Computed values

TiBaAs₂O₈ (No. 147); B3LYP; calculated smallest direct gap 5.072 eV